First-principles data

| compound | symmetry | theory | computed excess of the smallest direct bandgap over the fundamental bandgap at the DD-RSH-CAM level [eV] |
|---|---|---|---|
| orthorhombic Hf1 K2 O3 | Pnma | DD-RSH-CAM with spin-orbit coupling | 0.00 |
| rhombohedral Al2 Mg1 S2 Se2 | R-3m | DD-RSH-CAM with spin-orbit coupling | 1.03 |
| cubic Ge1 Pt1 Zr1 | F-43m | DD-RSH-CAM with spin-orbit coupling | 0.85 |
| tetragonal I1 La1 O1 | P4/nmm | DD-RSH-CAM with spin-orbit coupling | 0.00 |
| Ag3PO4 | P-43n | DD-RSH-CAM with spin-orbit coupling | 0.14 |
| La2HfSe5 | Pnma | DD-RSH-CAM with spin-orbit coupling | 0.00 |
| α-CsCl | - | DD-RSH-CAM with spin-orbit coupling | 0.00 |
| Sr3Ga2O5I2 | I4/mmm | DD-RSH-CAM with spin-orbit coupling | 0.00 |
| monoclinic Bi2 Cl1 In1 S4 | C2/m | DD-RSH-CAM with spin-orbit coupling | 0.07 |
| rhombohedral Ba11 F4 Se6 Te3 | R-3m | DD-RSH-CAM with spin-orbit coupling | 0.52 |
| orthorhombic Be1 S2 Zn1 | Pna2_1 | DD-RSH-CAM with spin-orbit coupling | 0.09 |
| rhombohedral Ca1 Cl6 Mg2 | R-3 | DD-RSH-CAM | 0.00 |